{"compound": "BeSiP2", "system": "thin (11-20)-oriented layer, about 11 Å thick (on the ordered crystal's own axes), with As for the outermost P", "method": "HSE03", "theoretical band gap [eV]": 0.65}
{"compound": "marcasite-type FeSe2(010)", "system": "11.6 Å film", "method": "HSEsol", "remark": "doubtful", "theoretical band gap [eV]": 0.80, "experiment": "bulk FeSe2 (orthorhombic, Pnnm): band gap 1.0 eV"}
{"compound": "B2NP(11-20)", "space_group": "P3m1, #156", "system": "5.8 Å film", "method": "HSE06@PBE", "theoretical band gap [eV]": 1.60}
{"compound": "InAlN2", "space_group": "R3m, #160", "method": "HSE06@PBE", "theoretical band gap [eV]": 1.77, "experiment": "Al0.5In0.5N (alloy, wurtzite, P63mc): optical gap 2.56 eV (film, sputtered on sapphire, degenerate n-type 10^20-10^21 cm-3, Burstein-Moss shifted)"}
{"compound": "HfSeTe", "system": "atomically thin sheet", "method": "hybrid DFT (HSE06)", "theoretical band gap [eV]": 0.36}
{"compound": "MoO2Cl2", "space_group": "Pmc21", "method": "DFT (LDA)", "theoretical band gap [eV]": 1.88}
{"compound": "Sb2Te3", "space_group": "R-3m, #166", "system": "atomically thin sheet, 1 layer", "method": "hybrid DFT (HSE06)", "theoretical band gap [eV]": 1.02, "experiment": "bulk Sb2Te3 (R-3m): band gap 0.3 eV (300 K)"}
{"compound": "GaAl5As6", "space_group": "C2/m, #12", "method": "DFT (LDA)", "theoretical band gap [eV]": 0.00}
{"compound": "zinc blende GaP(110)", "system": "3.8 Å film", "method": "PBE+SOC", "theoretical band gap [eV]": 1.86, "experiment": "bulk GaP (cubic, F-43m): band gap 2.26 eV (300 K)"}
{"compound": "NbWTe4", "space_group": "Cm", "system": "sheet, 2 layers", "method": "vdW-DF-C09", "theoretical band gap [eV]": 0.00}
{"compound": "V3TaNb2C6", "space_group": "P-6, #174", "method": "revTPSS", "theoretical band gap [eV]": 0.00}
{"compound": "dhcp Co", "space_group": "P63/mmc", "method": "AM05", "theoretical band gap [eV]": 0.00, "experiment": "Co (A1, Fm-3m): band gap 0 eV (metallic, no gap)"}